AuRhSe2 in P6_3/mmc, hexagonal (sheared by +2.25% between the [0001] and [11-20] axes) was studied in HSE, where its mean distance to the nearest neighbour equals 2.435 Å, its shortest distance from Au to its first shell of neighbours equals 2.422 Å and its longest distance from Au to its first shell of neighbours equals 2.422 Å.
Within r²SCAN, ScRh4In3 in R-3m (+4.5% shear strain between [1-100] and [0001]) is found to have a mean distance to the nearest neighbour of 2.744 Å, a shortest distance from In to its first shell of neighbours of 2.737 Å and a longest distance from In to its first shell of neighbours of 2.833 Å.
Ti2Ta2Cr2C3 in C2/m, monoclinic (constrained to the Ti2Ta2Nb2C3 lattice) was studied in r²SCAN, where its mean distance to the nearest neighbour equals 2.094 Å and its mean distance from the Cr site to its 3 nearest neighbours equals 2.064 Å.
HfZrW2Si2 in Amm2, orthorhombic (constrained to the HfTiW2Si2 lattice) was studied in r²SCAN, where its mean distance to the nearest neighbour equals 2.533 Å and its mean distance from the Zr site to its 10 nearest neighbours equals 2.811 Å.
CuHfF6 in R-3m, rhombohedral (constrained to the MnHfF6 lattice) was studied in GGA-PBEsol, where its mean distance to the nearest neighbour equals 2.016 Å and its mean distance from the Cu site to its 6 nearest neighbours equals 2.068 Å.
Within r²SCAN, MgTi3Ru4 in R-3m (on the lattice of MgTi3Fe4) is found to have a mean distance to the nearest neighbour of 2.604 Å and a mean distance from the Ru site to its 14 nearest neighbours of 2.819 Å.
Within r²SCAN, eta-AuSn4 in Ccce (+1.5% shear strain between [010] and [001]) is found to have a mean distance to the nearest neighbour of 2.892 Å, a shortest distance from Sn to its first shell of neighbours of 2.892 Å and a longest distance from Sn to its first shell of neighbours of 3.069 Å.
Within r²SCAN, MnFeNi4Ga2 in P4/mmm, tetragonal (under uniaxial strain of +3% in the [001] direction, other dimensions fixed) is found to have a mean distance to the nearest neighbour of 2.524 Å, a shortest distance from Mn to its first shell of neighbours of 2.568 Å and a longest distance from Mn to its first shell of neighbours of 2.693 Å.
SnTiSe4 in P-42c (on the lattice of SnGeSe4) was studied in r²SCAN, where its mean distance to the nearest neighbour equals 2.425 Å and its mean distance from the Ti site to its 4 nearest neighbours equals 2.401 Å.
Within r²SCAN, YNi4SnAl2 in R-3m, rhombohedral (constrained to the YNi4GaAl2 lattice) is found to have a mean distance to the nearest neighbour of 2.463 Å and a mean distance from the Sn site to its 8 nearest neighbours of 2.548 Å.
PbVS3 in Cmc2_1, orthorhombic (constrained to the BaVS3 lattice) was studied in GGA-PBEsol, where its mean distance to the nearest neighbour equals 2.377 Å and its mean distance from the Pb site to its 12 nearest neighbours equals 3.359 Å.
Within HSE, RaPtCl6 in R-3m, rhombohedral (+1.5% biaxial strain parallel to (0001), zero out-of-plane strain) is found to have a mean distance to the nearest neighbour of 2.442 Å, a shortest distance from Pt to its first shell of neighbours of 2.322 Å and a longest distance from Pt to its first shell of neighbours of 2.322 Å.
Zr2Ti5C3N4 in R3m, rhombohedral (+2.4% biaxial strain parallel to (0001), zero out-of-plane strain) was studied in r²SCAN, where its mean distance to the nearest neighbour equals 2.206 Å, its shortest distance from Zr to its first shell of neighbours equals 2.266 Å and its longest distance from Zr to its first shell of neighbours equals 2.350 Å.
SrPb4Te2Se3 in Cm, monoclinic (constrained to the CaPb4Te2Se3 lattice) was studied in HSE, where its mean distance to the nearest neighbour equals 3.072 Å and its mean distance from the Sr site to its 6 nearest neighbours equals 3.165 Å.
ordered MgAs0.5P3.5 in P1, triclinic (under uniaxial strain of -3% in the [001] direction, other dimensions fixed) was studied in HSE, where its mean distance to the nearest neighbour equals 2.258 Å, its shortest distance from Mg to its first shell of neighbours equals 2.565 Å and its longest distance from Mg to its first shell of neighbours equals 2.904 Å.
Within GGA-PBEsol, K2Zn2STeSe in Cm, monoclinic (constrained to the K2Cd2STeSe lattice) is found to have a mean distance to the nearest neighbour of 2.648 Å and a mean distance from the Zn site to its 4 nearest neighbours of 2.578 Å.